## tetragonal Sr₂IrNiO₆ in I4/m, No. 87, potassium-on-strontium substitution (K_Sr), sublattice concentration 1/8
r2SCAN+rVV10 results
cell spin magnetic moment: 19 μ_B
maximum local spin moment: 1.777 μ_B

## tetragonal RbKBrI in P4/mmm, No. 123, neutral vacant rubidium site (Va_Rb), 32-atom supercell
PBEsol results
remark: doubtful: the moment doesn't fit the electron count, so bands are partly filled on this k-mesh
cell spin magnetic moment: 0.725 μ_B
maximum local spin moment: 0.086 μ_B

## orthorhombic AgAlO₂ in Pna2₁, No. 33, ruthenium-on-silver substitution (Ru_Ag), sublattice concentration 1/8
r²SCAN results
remark: doubtful
cell spin magnetic moment: 3.074 μ_B

## monoclinic ScBi₂S₄Br in C2/m, No. 12, neutral vacant bismuth site (Va_Bi), 48-atom supercell
PBEsol results
remark: doubtful: it relaxed to a cell whose proportions differ from the given one's by over 8%
cell spin magnetic moment: 0.149 μ_B
maximum local spin moment: 0.036 μ_B

## wurtz-stannite MgCu₂SiS₄, rhenium-on-silicon substitution (Re_Si), sublattice concentration 1/4
TASK results
cell spin magnetic moment: 1 μ_B
maximum local spin moment: 0.617 μ_B

## trigonal Hf₂SnS₂Se₄ in P3m1, No. 156, arsenic-on-selenium substitution (As_Se) (site 2 of 4), sublattice concentration 1/16
SCAN+rVV10 results
remark: doubtful: the cell isn't fully relaxed
cell spin magnetic moment: 0.556 μ_B
maximum local spin moment: 0.124 μ_B

## trigonal OsCd₂C₆N₆ in P3̄1m, No. 162, neutral vacant nitrogen site (Va_N), 30-atom supercell
PBEsol results
cell spin magnetic moment: 1 μ_B
maximum local spin moment: 0.265 μ_B

## tetragonal Al₂Se₃ in I4₁md, No. 109, neutral vacant aluminum site (Va_Al), 30-atom supercell
HSE06 results
remark: doubtful
cell spin magnetic moment: 0.000 μ_B
maximum local spin moment: 0.000 μ_B